compound	case	functional	remark	net growth per cycle of molybdenum at a deposition temperature of 300 °C [atoms/nm²]
plasma-free ALD of Mo metal on Mo(110) by successive pulses of MoF$_{5}$, CH$_{3}$CH$_{2}$I and H$_{2}$	doses: 10 Pa for 2 s then 100 Pa for 10 s then 100 Pa for 10 s, with 5 s purges	a mean-field microkinetic model on RPBE//rev-vdW-DF2 (worse than guessing on published processes)	this model missed its lab check; self-limited growth	2.0